Simulation summary

GGA-PBEsol run on HfZr3O8 in I-42m (remark: doubtful) finished: mean NN distance = 2.066 Å, avg. distance from Hf to its 4 NNs = 2.081 Å
rev-vdW-DF2 run on NbWS3Se in P3m1, neutral S-on-W antisite, 24-atom cell finished: N(E) within ~0.4 eV of E_F = 0.498 states/eV per atom
DFT-LDA run on Co2Fe3, (0001)-cut slab, about 8 Å thick ({111} on the underlying cubic axes), with Mn for the outermost Co finished: N(E) within ~0.2 eV of E_F = 1.395 states/eV per atom, spin polarisation of the electronic states near the Fermi level = -38.00 %, largest single-site spin moment (m_max) = 3.644 μB
HSEsol run on trigonal ordered In0.25Ga0.625Al0.125Se in P3m1, Hg dopant on a Ga site (Hg_Ga) (site 5 of 5), 1 in 20 finished: calculated largest gap near E_F = 0.947 eV, calculated HOMO-LUMO gap = 0.000 eV
GGA-PBEsol run on tetragonal HfO2 in P4_2/nmc, under -3% of biaxial strain in the (001) plane finished: calculated largest gap near E_F = 4.484 eV, calculated HOMO-LUMO gap = 4.484 eV [measured: unstrained HfO2 (amorphous): band gap = 5.7 eV (electron energy loss spectroscopy)]
PBE+D3(BJ) run on MgZnCl4 in C2/m, sheet, 2 layers finished: E_vac − E_VBM = 7.9 eV
GGA-PBE run on Ti2SiGe in Pmmm finished: cell length a = 3.665 Å, cell parameter along the b axis = 3.790 Å, unit-cell parameter c = 4.447 Å
r²SCAN run on orthorhombic ordered MgSe0.5Te0.5 in Pmn2_1, As dopant on a Te site (As_Te), 1 in 8 finished: cell length a = 4.285 Å, cell parameter along the b axis = 7.694 Å, unit-cell parameter c = 7.112 Å, mean distance between the dopant and its 4 nearest neighbours = 2.627 Å, per-atom volume change ΔV/V_0 = -1.352 %
PET-OMAD-S+D3(BJ) (machine-learned potential) run on tetragonal AsBrCaSr in P4/mmm finished: single-crystal elastic constant C44 = 16.90 GPa, ν (Hill average) = 0.231, aggregate compressional wave velocity V_P = 4.113 km/s, v_t (polycrystal) = 2.434 km/s, θ_D from the mean sound velocity = 267.4 K
DFT-LDA run on orthorhombic Br2F2LiSb(100) surface in Pmn2_1, 3.9 Å film (remark: doubtful: it includes the strain energy of another functional's geometry) finished: γ_surf = 0.2 J/m^2
GGA-PBEsol run on ScS, (110) film, about 11 Å thick, with La for the outermost Sc finished: vacuum work function = 2.2 eV
GGA-PBE run on orthorhombic Hf2NbSc in Pmm2 finished: N(E) within ~0.4 eV of E_F = 1.024 states/eV per atom